DFT results

- Cd2STe in #166: DFT (LDA) bulk modulus 72 GPa
- Ge2Sc2Te5 in #164, +2% [1-100] uniaxial strain: rev-vdW-DF2 volume 28.8 Å³ per atom
- C2Hf3N6Nb5 in #38, under biaxial strain of +1% in the (001) plane: DFT-PBE (remark: doubtful) strain energy per atom 3.708 meV/atom
- AlIn3P4 in #215, under biaxial strain of +1.2% in the (001) plane: WC orientationally averaged effective hole mass (harmonic average) 0.211 m₀, strain energy per atom 1.797 meV/atom, average in-plane stress (tensile positive) 1.120 GPa
- orthorhombic zinc silicon nitride, biaxially strained by +1% in the (001) plane, cell otherwise fixed: PBEsol+D3 effective mass of electrons 0.32 m₀
- CrNa2O2 in #71: TPSS theoretical band-gap energy 0.00 eV
- MoSeTe in #156: rev-vdW-DF2 volume 22.8 Å³ per atom
- paraelectric hexagonal YMO, under biaxial strain of +2% in the (10-10) plane: DFT-PBE c 11.56 angstrom, mass density 4.909 g/cm³, min. Mn–1NN distance 1.909 angstrom, (10-10) out-of-plane strain -2.141 %; vs experiment: unstrained YMnO3 (hexagonal, P63cm): density = 5.14 g/cm³ (single crystal)
- AlB3N4 in Imm2, at 2 GPa: GFN1-xTB (tight binding) volume 10.2 Å³ per atom
- GeIrPt5Si5 in #6: DFT-r2SCAN near-Fermi-level density of states (DOS, window half-width ≈ 0.4 eV) 0.140 states/eV per atom
- TaNb5N6 in R32, at 3 GPa: DFT-PBE volume 10.8 Å³ per atom
- CHf2Si in #59: DFT-PBE volume 15.8 Å³ per atom